With r2SCAN, we obtain for a Ga dopant on a N site in tetragonal Ti2CN (I41/amd, No. 141) (ordered alloy) a Bader charge on Ga of -0.84 e, a magnetic moment on the Ga atom of 0 μ_B, an Ω_rel of 13.2 Å3 and a d_min(Ga-Ti) of 2.33 Å.
With r2SCAN, we obtain for Ga migration by the vacancy mechanism in NbB2 (P6/mmm) (on Nb's site, paired with a vacancy of Nb) a Bader charge on Ga at the saddle point of 0.68 e, a m_Ga at the TS of 0 μ_B, a relaxation volume ΔV_rel at the transition state of 3.1 Å3, a minimum Ga-B distance at the transition state of 2.22 Å and a minimum Ga-Nb distance at the transition state of 2.46 Å.
Calculations on As on Ga's site next to B on Ga's site in zinc-blende GaAs (F-43m) (charge +2, atom: Ga with 4 As at 2.43 to 2.50 Å, 3.9 Å from the defect) with r2SCAN yield a net Bader charge on Ga in the ground state of 0.66 e and a change in Ga Bader charge relative to the perfect crystal of -0.01 e.
Calculations on a Mg dopant on a Ga site neighboring an O dopant on a P site in zincblende GaP (in the q = -2 charge state) with r2SCAN yield a q_Bader(Ga) averaged over 2 atoms 2.5 Å from the defect center of 1.03 e, a Bader charge of one Ga atom 2.7 Å from the defect center of 0.26 e, a Bader charge of one P atom 2.9 Å from the defect center of -0.94 e, a q_Bader(P) averaged over 2 atoms 3.3 Å from the defect center of -0.99 e, a q_Bader(P) averaged over 2 atoms 3.6 Å from the defect center of -0.80 e and a q_Bader(P) averaged over 2 atoms 3.8 Å from the defect center of -0.82 e.
With r2SCAN, we obtain for Ga diffusion via vacancies in cubic W (Pm-3n, No. 223) (occupying the W lattice site, associated with a missing W atom) a Bader charge of Ga in the lowest-energy configuration of -0.35 e, a magnetic moment of Ga in the lowest-energy state of 0 μ_B, a relaxation volume in the lowest-energy state of -8.7 Å3 and a minimum Ga-W distance in the ground state of 2.75 Å.
With r2SCAN on r2SCAN+rVV10 geometries, we obtain for a Ga atom (in Cl3Ga; bonded to 3 Cl, and to Ge of the surface) of reacted GaCl3 (inserted into a surface Ge-Si bond) on H-terminated Si0.5Ge0.5(100)-(2×1) (one H per dimer atom) (coverage 0.82 × 10¹⁴ cm⁻²) (remark: one random arrangement of the alloy; other products may be lower) a Ga Bader charge (ground state) of 1.17 e, a Bader charge of Ga with the core hole (hole charge included) of 1.28 e and a screening electrons gained by the adsorbate with the core hole (Bader count, which overstates charge transfer) of 0.55.
Calculations on a Ga dopant on a Zr site neighboring a Sr dopant on a Zr site in baddeleyite (ZrO2) (charge -3, atom: Ga with 6 O at 1.87 to 2.24 Å, part of the defect) with r2SCAN yield a net Bader charge on Ga in the ground state of 1.98 e.
Calculations on a surface Ga atom (bonded to 3 As, and to F of the adsorbate; 0.5 Å below the adsorbate-free surface's top heavy atom) beside reacted SF6 (split into F3S (with no bond to the surface), F (on In), F (on As) and F (on Ga)) on clean (110)-oriented In0.5Ga0.5As surface (coverage 0.69 × 10¹⁴ cm⁻²) with r2SCAN on r2SCAN+rVV10 geometries (remark: the alloy is an ordered stand-in; other products may be lower) yield a Ga Bader charge (ground state) of 0.98 e and a Bader charge of Ga with the core hole (hole charge included) of 0.97 e.
Calculations on Ga diffusion via vacancies in trigonal V2N (P-31m, No. 162) (occupying the V lattice site, associated with a missing V atom) with r2SCAN yield a Bader charge on Ga at the saddle point of 0.25 e, a m_Ga at the TS of 0 μ_B, a relaxation volume ΔV_rel at the transition state of 2.3 Å3, a minimum Ga-N distance at the transition state of 2.10 Å and a minimum Ga-V distance at the transition state of 2.58 Å.
Calculations on Ga diffusion via vacancies in cubic TaC (Fm-3m, No. 225) (occupying the C lattice site, associated with a missing C atom) with r2SCAN yield a Bader charge of Ga in the lowest-energy configuration of -0.97 e, a magnetic moment of Ga in the lowest-energy state of 0 μ_B, a relaxation volume in the lowest-energy state of 9.1 Å3 and a minimum Ga-Ta distance in the ground state of 2.40 Å.
With r2SCAN, we obtain for a Ga dopant on an Al site neighboring an Y dopant on an Al site in wurtzite AlN (P63mc, No. 186) (charge 0, atom: Ga with 4 N at 1.93 to 1.95 Å, part of the defect) a net Bader charge on Ga in the ground state of 1.59 e.
With r2SCAN on r2SCAN+rVV10 geometries, we obtain for a Ga atom (in a molecule with no bond to the surface; bonded to 3 C) of intact adsorbed GaEt3 on adsorbate-free Rh(111) (coverage 1.01 × 10¹⁴ cm⁻²) (remark: at best metastable, as a reacted form is lower) a Ga Bader charge (ground state) of 1.22 e.
With r2SCAN, we obtain for an In dopant on a Ga site neighboring an In dopant on a Ga site in beta-Ga2O3 (C2/m, No. 12) (defect charge 0, Ga site with CN = 6, host d(Ga–O) = 1.94–2.07 Å) a q_Bader(Ga) averaged over 2 atoms 4.1 Å from the defect center of 2.00 e and a q_Bader(O) averaged over 2 atoms 4.7 Å from the defect center of -1.30 e.
Calculations on a surface Ga atom (bonded to 3 O, and to N of the adsorbate; 1.2 Å below the adsorbate-free surface's top heavy atom) beside intact adsorbed Ga(NMe2)3 on a-InGaZnO4 (6.9 OH/nm²) (coverage 0.86 × 10¹⁴ cm⁻²) with r2SCAN on r2SCAN+rVV10 geometries (remark: one small patch, and a learned potential made the glass; the surface is metastable, as it has a lower form; a bond of the surface opens) yield a Ga Bader charge (ground state) of 1.85 e and a Bader charge of Ga with the core hole (hole charge included) of 2.22 e.
With r2SCAN, we obtain for an extra Ga atom in amorphous W4N (relaxed from the largest voids, mean over sites) (remark: a learned potential made the glass) a Bader partial charge of gallium at the transition state of the lowest-activation-energy hop of -0.09 e, a V_Bader(Ga) at the lowest-barrier saddle point of 13.5 Å3, a m_Ga at the transition state (TS) of the lowest-barrier hop of 0 μ_B and a closest-atom distance from Ga at the transition state of the lowest-barrier diffusion hop of 2.29 Å.
With r2SCAN, we obtain for Ga migration by the vacancy mechanism in RuTi (Pm-3m) (on Ti's site, paired with a vacancy of Ti) a Bader charge of Ga in the lowest-energy configuration of 0.25 e, a magnetic moment of Ga in the lowest-energy state of 0 μ_B, a relaxation volume in the lowest-energy state of -8.2 Å3, a minimum Ga-Ru distance in the ground state of 2.67 Å and a minimum Ga-Ti distance in the ground state of 3.00 Å.